DFT results

| formula | space group | functional | result | experiment |
|---|---|---|---|---|
| MnFe3Pb4 | R3 | GGA-PBEsol | mass per unit volume 11.63 g/cm³; average nearest-neighbor distance 2.642 Å; unit-cell edge length a 7.939 Å; length of lattice vector c 8.248 Å; average of the 13 shortest interatomic distances from the Pb site 3.103 Å | - |
| Sr2HfPbSe6 | P4mm, No. 99 | r²SCAN | mass per unit volume 5.572 g/cm³; average nearest-neighbor distance 2.768 Å; unit-cell edge length a 5.299 Å; length of lattice vector c 10.98 Å; average of the 6 shortest interatomic distances from the Pb site 2.774 Å | - |
| Fe7Re6 | R-3m, No. 166 | GGA-PBEsol | mass per unit volume 16.05 g/cm³; average nearest-neighbor distance 2.430 Å; unit-cell edge length a 4.622 Å; length of lattice vector c 25.30 Å; avg. 1NN shell distance (Re site) 2.738 Å | - |
| MnFeCo16 | C2/m, No. 12 | r²SCAN | mass per unit volume 8.802 g/cm³; average nearest-neighbor distance 2.435 Å; unit-cell edge length a 8.292 Å; lattice constant b 7.517 Å; length of lattice vector c 7.039 Å; conventional unit cell angle β 115.0 ° | - |
| rhombohedral tungsten disulphide | - | r2SCAN+rVV10 | mass per unit volume 7.569 g/cm³; average nearest-neighbor distance 2.409 Å; unit-cell edge length a 3.175 Å; length of lattice vector c 18.69 Å; shortest W–X distance (X any atom) 2.408 Å | density 7.73 g/cm³ (3R), a = 3.149, c = 18.434 Å (3R) |
| Mg3CdHf4Co6 | Pm, No. 6 | r²SCAN | mass per unit volume 9.289 g/cm³; average nearest-neighbor distance 2.598 Å; unit-cell edge length a 7.329 Å; lattice constant b 4.336 Å; length of lattice vector c 7.502 Å; conventional unit cell angle β 110.0 ° | - |
| Y4CuZn | P4/mmm | r²SCAN | mass per unit volume 5.167 g/cm³; average nearest-neighbor distance 3.024 Å; unit-cell edge length a 3.527 Å; length of lattice vector c 12.52 Å; average of the 8 shortest interatomic distances from the Cu site 3.006 Å | - |
| PbHg2S2Se | Cmc2_1, No. 36 | HSE06 | mass per unit volume 6.967 g/cm³; average nearest-neighbor distance 2.634 Å; unit-cell edge length a 13.37 Å; lattice constant b 7.872 Å; length of lattice vector c 6.808 Å; average of the 4 shortest interatomic distances from the Pb site 2.916 Å | - |